r²SCAN gives Sc2Ru4Al3 (space group P-3m1, No. 164) a Fermi-level DOS projected onto Sc 3d orbitals (per eV per Sc atom) of 0.38, a Fermi-level DOS projected onto Ru 4d orbitals (per eV per Ru atom) of 0.49 and a Fermi-level DOS projected onto Al 3p orbitals (per eV per Al atom) of 0.27.
r²SCAN gives V2Mo2Cr (space group Cmcm, No. 63) a calculated energy band gap of 0.00 eV.
r2SCAN+rVV10 predicts that Cs3K2AuAs2 (space group R-3m, No. 166) has an average volume per atom of 35.4 Å³/atom.
r2SCAN+rVV10 predicts that C16H13BrOS (space group Cc, No. 9) has a principal EFG component Vzz at the O site of -17.3 ×10²¹ V/m², a quadrupole asymmetry parameter for oxygen of 0.14, a magnitude of CQ(O) of 10.7 MHz, an O NQR frequency ν_NQR (highest line) of 3.20 MHz, a principal EFG component Vzz at the S site of -22.0 ×10²¹ V/m² and a quadrupole asymmetry parameter for sulfur of 0.81.
r²SCAN predicts that Ca6LaZn2 (space group C2/m, No. 12) has a 11 component of the elastic stiffness tensor in Voigt notation of 44.9 GPa, a 12 component of the elastic stiffness tensor in Voigt notation of 13.6 GPa, a 13 component of the elastic stiffness tensor in Voigt notation of 11.1 GPa, a 22 component of the elastic stiffness tensor in Voigt notation of 44.3 GPa, a 23 component of the elastic stiffness tensor in Voigt notation of 12.9 GPa and a 33 component of the elastic stiffness tensor in Voigt notation of 43.3 GPa.
r2SCAN + SOC predicts that (H3O)2HfF6 (space group C2/c, No. 15) has a spin splitting of the valence band of 0.00 meV, a k-linear spin-splitting coefficient of the valence band of 0.00 eV Å, a conduction-band spin splitting of 0.00 meV and a spin-splitting coefficient α for conduction electrons of 0.00 eV Å.
r²SCAN gives ordered Hf0.5Ti0.5NiCuGa (space group P-4m2, No. 115) a spectral position of the reflectivity minimum of 520 nm and a minimum reflectance of the dip of 41 %.
r2SCAN+rVV10 predicts that RhAuBi6 (space group C2/m) has a Rh 4d electron count per atom (filled states) of 8.5, a DOS-weighted average of E − EF over occupied Rh 4d states of -2.62 eV, an Au 5d electron count per atom (filled states) of 9.6, a DOS-weighted average of E − EF over occupied Au 5d states of -5.23 eV, a Bi 6s electron count per atom (filled states) of 1.8 and a DOS-weighted average of E − EF over occupied Bi 6s states of -11.09 eV.
HSE predicts that wurtzite-derived Mg2SbN3 (space group Cmc21, No. 36) has a calculated energy band gap of 2.70 eV.
r²SCAN predicts that Cu10Al3 (space group P63/m, No. 176) has a nearest-neighbour bond length d(Cu–Al) of 2.55 Å and a NN Cu–Cu separation of 2.55 Å.
r2SCAN shifted to the HSE06 gap predicts that BaGa2O4 (space group P63, No. 173) has an E_onset (direct absorption, α = 1/μm) of 4.93 eV, a calculated optical absorption onset relative to Eg of 0.09 eV, an E_onset (direct absorption, α = 10/μm) of 5.65 eV, an α at 589 nm (direct transitions only) of 0.00 per μm and a theoretical maximum power conversion efficiency of a 0.5 μm thick solar cell from direct absorption of 0.0 %.
r²SCAN gives Sr3Ca4Zn (space group P4/mmm, No. 123) a magnetisation μ0M of 0.018 T and a spin polarization at EF of -34 %.
r²SCAN gives Hf6RuSi2 (space group P-62m, No. 189) a principal EFG component Vzz at the Ru site of 16.8 ×10²¹ V/m², a quadrupole asymmetry parameter for ruthenium of 0.00, a magnitude of CQ(Ru) of 187 MHz, a Ru NQR frequency ν_NQR (highest line) of 56.0 MHz, a principal EFG component Vzz at the Si site of 2.66 ×10²¹ V/m² and a quadrupole asymmetry parameter for silicon of 0.00.
r2SCAN+rVV10 gives anti-Ruddlesden-Popper Ca4Sb2O (space group I4/mmm, No. 139) a G of 38.0 GPa, a Young modulus of 92.8 GPa, a transverse contraction ratio of 0.22, a ρ of 3.95 g/cm3, a bulk modulus of elasticity of 55.3 GPa and an AU of 0.14.
r²SCAN predicts that Sc2InO (space group Cmcm) has a reflectance at a wavelength of 450 nm of 45 %, a reflectance at a wavelength of 550 nm of 48 %, a reflectance at a wavelength of 633 nm of 49 % and a reflectance at a wavelength of 650 nm of 49 %.
r²SCAN predicts that ZrVSb (space group I4/mmm, No. 139) (remark: metallic, and in good metals electrons carry most of the heat) has a B/G of 2.62, a longitudinal sound velocity of 4.88 km s⁻¹, a transverse sound velocity of 2.46 km s⁻¹, an average acoustic velocity of 2.75 km s⁻¹, a Debye temperature of 303 K and a κ_min of 0.74 W m⁻¹ K⁻¹.
r2SCAN+rVV10 predicts that In3ThCl7 (space group Cm, No. 8) has a principal EFG component Vzz at the Th site of 5.81 ×10²¹ V/m², a quadrupole asymmetry parameter for thorium of 0.29, a magnitude of CQ(Th) of 437 MHz and a Th NQR frequency ν_NQR (highest line) of 129 MHz.
r2SCAN+rVV10 predicts that Tl3YSb2Se6 (space group C2/m, No. 12) has an average QTAIM charge of Tl of 0.55 e, an average QTAIM charge of Y of 1.93 e, an average QTAIM charge of Sb of 1.05 e and an average QTAIM charge of Se of -0.95 e.
r²SCAN predicts that RuSn (space group Pm-3m, No. 221) has a calculated Eg (with SOC) of 0.00 eV.
r²SCAN gives RbLa9Ir4O24 (space group I4/m) a Rb 4p electron count per atom (filled states) of 5.9, a band center ε_4p − E_VBM of occupied Rb states of -10.69 eV, a La 5d electron count per atom (filled states) of 1.1, a band center ε_5d − E_VBM of occupied La states of -3.94 eV, a La 4f electron count per atom (filled states) of 0.2 and a band center ε_4f − E_VBM of occupied La states of -2.88 eV.
r²SCAN gives CaAgScSe3 (space group P21/m, No. 11) a 11 component of the elastic stiffness tensor in Voigt notation of 67.7 GPa, a 12 component of the elastic stiffness tensor in Voigt notation of 28.9 GPa, a 13 component of the elastic stiffness tensor in Voigt notation of 52.9 GPa, a 22 component of the elastic stiffness tensor in Voigt notation of 115 GPa, a 23 component of the elastic stiffness tensor in Voigt notation of 41.6 GPa and a 33 component of the elastic stiffness tensor in Voigt notation of 64.9 GPa.
r²SCAN predicts that UNiZn (space group P-62m) has a resistivity × MFP, worst axis of 35.3 ×10⁻¹⁶ Ω m².
r²SCAN gives Co2HfGe (space group Fm-3m, No. 225) a reflectance at a wavelength of 450 nm of 43 %, a reflectance at a wavelength of 550 nm of 56 %, a reflectance at a wavelength of 633 nm of 47 % and a reflectance at a wavelength of 650 nm of 46 %.
r2SCAN + SOC gives Sc4CoNi2Cu (space group R-3m, No. 166) an orbital magnetic moment of cobalt with spins along c of 0.042 μ_B, an orbital magnetic moment of nickel with spins along c of 0.025 μ_B, an orbital moment μL of Co for spins parallel to the a axis of 0.042 μ_B and an orbital moment μL of Ni for spins parallel to the a axis of 0.025 μ_B.